Calculated properties

monoclinic Cu2GeSe3(010)/cubic La2Hf2O7(110) | r²SCAN+rVV10 | work of interfacial separation: 0.818 J/m2 | smallest cross-interface atomic separation: 1.80 Å | interface dipole Δ: 1.06 eV
Fm-3m Cu(110) on I4/mmm Sr4P2O(001), fit 4 | r²SCAN+rVV10 with HSE06 band edges (remark: this method failed a lab check: a barrier's change between two metals on one substrate) | n-type SBH: 0.0433 eV | p-type SBH: 1.86 eV